With r²SCAN, we obtain for a (10-10)-oriented In3Se surface (space group R-3m) (6.8 Å film) a specific surface energy of 0.32 J/m².

With GGA-PBEsol, we obtain for a (001)-oriented Pd4Ag5 surface (space group I4/mmm) (6.0 Å film) a specific surface energy of 1.51 J/m².

Calculations on a (10-10)-oriented MgNi surface (space group P6_3/mmc) (12.9 Å film) with HSE (remark: doubtful: it includes the strain energy of another functional's geometry) yield a specific surface energy of 1.37 J/m².

Calculations on a (110)-oriented Zr2TiNbN4 surface (space group P4mm) (8.9 Å film) with GGA-PBEsol yield a specific surface energy of 1.42 J/m².

With PET-OMAD-S (machine-learned potential), we obtain for the (001) surface of RhSb (space group Pnma) (12.6 Å film) a specific surface energy of 1.10 J/m².

With HSE, we obtain for a (11-20)-oriented CsRbY2Se4 surface (space group P-6m2) (6.3 Å film) a specific surface energy of 0.56 J/m².

Calculations on a (010)-oriented Ca5ZnO6 surface (space group C2/m) (10.0 Å film) with rigid-ion Morse (force field) yield a specific surface energy of 1.43 J/m².

With HSE, we obtain for a (100)-oriented V8Cr surface (space group I4/mmm) (13.3 Å film) (remark: doubtful: it includes the strain energy of another functional's geometry) a specific surface energy of 2.46 J/m².

With HISS, we obtain for a (10-10)-oriented La6AlTe2 surface (space group P-62m) (14.9 Å film) (remark: doubtful: it includes the strain energy of another functional's geometry) a specific surface energy of 0.57 J/m².

Calculations on a (010)-oriented Rh6CuAl5 surface (space group Cmmm) (12.6 Å film) with SOGGA (remark: doubtful: it includes the strain energy of another functional's geometry) yield a specific surface energy of 2.49 J/m².

With HSE, we obtain for the (001) surface of Ba3Pd3Cu (space group C2/m) (14.9 Å film) (remark: doubtful: it includes the strain energy of another functional's geometry) a specific surface energy of 0.53 J/m².

With GGA-PBEsol, we obtain for a (100)-oriented Tb2Co2Al surface (space group Immm) (4.0 Å film) a specific surface energy of 1.42 J/m².

Calculations on a (10-11)-oriented beta-polonium surface (13.1 Å film) with GGA-PBEsol yield a specific surface energy of 0.24 J/m².

Calculations on the (001) surface of YPdGa (space group Pnma) (3.8 Å film) with GGA-PBEsol yield a specific surface energy of 1.43 J/m².

With r²SCAN, we obtain for a (11-20)-oriented MgTi2C surface (space group P6_3/mmc) (7.7 Å film) a specific surface energy of 2.15 J/m².

With HISS, we obtain for a (100)-oriented MnFeSn4 surface (space group I422) (9.7 Å film) (remark: doubtful: it includes the strain energy of another functional's geometry) a specific surface energy of 0.79 J/m².